Calculated properties

bare rutile TiO2(110), ordered monolayer of the carboxylic acid C7H6O2 (R-COOH → RCOO* + H*, R = phenyl, H* on a surface anion) by BEEF-vdW on rev-vdW-DF2 geometries (remark: not checked against measurements; sensitive to the slab's thickness; a small difference, which magnifies errors) → differential reaction energy per molecule from 2.61 to 3.49 molecules/nm² (negative = favorable) -1.0 eV
bare Re(0001) surface, ordered monolayer of the thiol C8H18S (R-SH → RS* + ½ H2, R = octyl) by rev-vdW-DF2 (remark: not checked against measurements; a small difference, which magnifies errors) → differential reaction energy per molecule from 3.81 to 4.36 molecules/nm² (negative = favorable) -1.8 eV, differential reaction energy per molecule from 4.36 to 5.08 molecules/nm² (negative = favorable) -1.9 eV
bare Nb(110) surface, ordered monolayer of the carboxylic acid C19H38O2 (R-COOH → RCOO* + ½ H2, R = octadecyl) by optB88-vdW on rev-vdW-DF2 geometries (remark: not checked against measurements; a small difference, which magnifies errors; at one density or more, a carboxylate has bent over, and binds through its carbon too) → differential reaction energy per molecule from 3.72 to 4.34 molecules/nm² (negative = favorable) -4.1 eV, differential reaction energy per molecule from 4.34 to 5.21 molecules/nm² (negative = favorable) -4.3 eV
bare RuO2(110), ordered monolayer of the carboxylic acid C5H10O2 (R-COOH → RCOO* + H*, R = butyl, H* on a surface anion) by optB88-vdW on rev-vdW-DF2 geometries (remark: not checked against measurements; r2SCAN+rVV10's magnetism here may be an artefact; a small difference, which magnifies errors; at one density or more, without spin, though the layer may be magnetic) → differential reaction energy per molecule from 2.55 to 3.40 molecules/nm² (negative = favorable) -1.6 eV
bare Pt(111) surface, ordered monolayer of the sulfonic acid C18H38O3S (R-SO3H → RSO3* + ½ H2, R = octadecyl) by r2SCAN+rVV10 on rev-vdW-DF2 geometries (remark: not checked against measurements; a small difference, which magnifies errors; at one density or more, includes a rearrangement of the surface) → differential reaction energy per molecule from 3.75 to 4.28 molecules/nm² (negative = favorable) -3.3 eV, differential reaction energy per molecule from 4.28 to 5.00 molecules/nm² (negative = favorable) -1.1 eV
bare (10-10) surface of GaN, ordered monolayer of the thiol C11H24OS (R-SH → RS* + H*, R = 11-hydroxyundecyl, H* on a surface anion) by rev-vdW-DF2 (remark: not checked against measurements; a small difference, which magnifies errors) → differential reaction energy per molecule from 2.43 to 3.04 molecules/nm² (negative = favorable) -3.9 eV, differential reaction energy per molecule from 3.04 to 4.06 molecules/nm² (negative = favorable) -3.8 eV
bare (110) surface of NiAl, ordered monolayer of the carboxylic acid C12H25NO2 (R-COOH → RCOO* + ½ H2, R = 11-aminoundecyl) by rev-vdW-DF2 (remark: not checked against measurements; a small difference, which magnifies errors) → differential reaction energy per molecule from 3.46 to 4.33 molecules/nm² (negative = favorable) -3.0 eV
Si(111), with one OH on each top Si atom, ordered monolayer of the aminosilane C16H37NSi (O-H* + R-SiMe2(NMe2) → O-SiMe2R* + HNMe2, R = dodecyl) by optB88-vdW on rev-vdW-DF2 geometries (remark: not checked against measurements; a small difference, which magnifies errors) → differential reaction energy per molecule from 2.23 to 2.61 molecules/nm² (negative = favorable) -2.3 eV